Calculated properties

Compound & Space group & Functional & Volume [Å³ per atom] \\
\hline
monoclinic Ba4Te3Br2 & C2/m, #12 & r2SCAN+rVV10 & 46.0 \\
orthorhombic Mg2In2Sn3 & Cmmm, #65 & r²SCAN & 25.1 \\
tetragonal Ba2Zn3AlSn4 & P-4m2, #115 & r²SCAN & 26.0 \\
trigonal Mg6Pd2Pt & P-3m1, #164 & r²SCAN & 17.5 \\
orthorhombic Ru2AlGe & Pmma, #51 & r²SCAN & 13.4 \\
cubic ScPdCu4 & F-43m, #216 & r²SCAN & 13.4 \\
Cs2CaMgP2 & P-4m2 & r2SCAN+rVV10 & 31.1 \\
rhombohedral Cs2(PF6)I & R-3m, #166 & r²SCAN & 25.4 \\